Calculated properties

According to r2SCAN+rVV10, the band of the skeletal bend at CH bonded to two C and Ru (mixed with the antisymmetric Ru-C stretch of CH bonded to two C and Ru; one mode per cell) at the reacting site after the step O-H* + Ru(EtCp)(dmpd) → O-Ru(EtCp)* + Hdmpd (dmpd = 2,4-dimethylpentadienyl) on (-111) facet of monoclinic HfO2 hydroxylated to 2.3 terminal and 2.3 bridging OH sites per nm² (1.3 nm² cell) (remark: the product may have lower forms) has a weight of the assigned motion in the band of 50 %. According to r2SCAN+rVV10, the band of the wag of BH2 bonded to B and N (mixed with the twist of BH2 bonded to B and N; the higher in wavenumber of 2 such; one mode per cell) at the reacting site after the step N-H* + B2H6 → N-B2H5* + H2 on β-phase Si3N4 (0001) surface with areal densities of 6.0 NH2/nm² and 6.0 NH/nm² (1.5 nm² cell) (remark: the product may have lower forms) has a weight of the assigned motion in the band of 53 %. According to r2SCAN+rVV10, the band of the rock of CH2 bonded to C and N (mixed with the rock of CH3 bonded to C; the lower in wavenumber of 2 such; 2 modes per cell) at the reacting site before the step O-H* + (O)2Hf(NEtMe)2* → (O)3Hf(NEtMe)* + HNEtMe (earlier: Hf(NEtMe)4 binds at O-H and loses NEtMe as HNEtMe, then the grafted group loses NEtMe as HNEtMe to another O-H) on amorphous SiO2 with 4.1 OH/nm² (1.5 nm² cell) (remark: one small patch, and a learned potential made the glass) has a weight of the assigned motion in the band of 45 %. According to r2SCAN+rVV10, the band of the rock of NH2 bonded to Hf (2 modes per cell) at the reacting site after the step N-H* + N-Hf(NH2)3* → (N)2Hf(NH2)2* + NH3 (earlier: HfCl4 binds at N-H and loses Cl as HCl, then NH3 replaces the grafted group's Cl with NH2, releasing HCl (three times)) on (10-10) face of AlN whose topmost Al atoms each carry one NH2 and whose topmost N atoms each carry one H (0.9 nm² cell) (remark: the product may have lower forms; less sure, as it couples to atoms that were held) has a weight of the assigned motion in the band of 32 %. According to r2SCAN+rVV10, the band of the skeletal bend at Mo bonded to three N and Si (mixed with the skeletal bend at C bonded to three C and N; the higher in wavenumber of 2 such; 2 modes per cell) at the reacting site after the step Si-H* + Mo(NtBu)2(NMe2)2 → Si-Mo(NtBu)2(NMe2)* + HNMe2 on H/Si(100)-(2×1) at 1 ML coverage (one H on each dimerized Si) (1.2 nm² cell) (remark: the product may have lower forms) has a weight of the assigned motion in the band of 36 %. According to r2SCAN+rVV10, the band of the bend of OH bonded to two Al (the 4th highest in wavenumber of 4 such; one mode per cell) at the reacting site after the step O-H* + MoOCl4 → O-MoOCl3* + HCl on (0001)-oriented α-Al2O3 with a hydroxylated surface (15.3 bridging OH sites/nm²) (1.4 nm² cell) (remark: the product may have lower forms; less sure, as it couples to atoms that were held) has a weight of the assigned motion in the band of 69 %. At the r2SCAN+rVV10 level, the band of the bend of OH bonded to two Zr (mixed with the antisymmetric Zr-O stretch of OH bonded to two Zr; symmetric Zr-O stretch of OH bonded to two Zr; the 4th highest in wavenumber of 4 such; 5 modes per cell) on hydroxylated m-ZrO2(001) with 7.5 bridging OH/nm² (1.1 nm² cell) (remark: less sure, as it couples to atoms that were held) shows a weight of the assigned motion in the band of 56 %. According to r2SCAN+rVV10, the band of the skeletal bend at CH bonded to two C and Ru (mixed with the skeletal bend at Ru bonded to five C and four Ta; bend of CH bonded to two C and Ru; the higher in wavenumber of 2 such; 2 modes per cell) at the reacting site after the step RuCp2 → Ru(C5H5)* + C5H5* on pristine Ta(110) slab (1.2 nm² cell) (remark: the product may have lower forms) has a weight of the assigned motion in the band of 55 %. According to r2SCAN+rVV10, the band of the rock of CH3 bonded to Al and Ru (the lower in wavenumber of 2 such; one mode per cell) at the reacting site after the step AlMe3 → AlMe2* + Me* on Ru(0001), with a quarter layer of O in hcp hollows (2×2) (1.0 nm² cell) (remark: the product may have lower forms) has a weight of the assigned motion in the band of 40 %. At the r2SCAN+rVV10 level, the band of the umbrella of CH3 bonded to C (mixed with the bend of CH bonded to two C and O; 2 modes per cell) at the reacting site after the step O-AlMe(OiPr)* + H2O → O-Al(OH)(OiPr)* + CH4 (earlier: AlMe2(OiPr) monomer binds at O-H and loses Me as CH4) on amorphous InGaZnO4 with 6.9 OH per nm² (1.2 nm² cell) (remark: one small patch, and a learned potential made the glass; the product may have lower forms) shows a weight of the assigned motion in the band of 63 %. At the r2SCAN+rVV10 level, the band of the bend of CH bonded to two C and Ru (mixed with the bend of CH bonded to two C and two Mo; the 6th highest in wavenumber of 6 such; 4 modes per cell) at the reacting site after the step RuCp2 → Ru(C5H5)* + C5H5* on pristine Mo(110) slab (1.1 nm² cell) (remark: the product may have lower forms) shows a weight of the assigned motion in the band of 67 %. According to r2SCAN+rVV10, the band of the umbrella of CH3 bonded to C (3 modes per cell) at the reacting site after the step Ru(dmbd)(CO)3 → Ru(dmbd)(CO)2* + CO* (dmbd = 2,3-dimethylbutadiene) on pristine Al(111) slab (1.1 nm² cell) (remark: the product may have lower forms) has a weight of the assigned motion in the band of 63 %.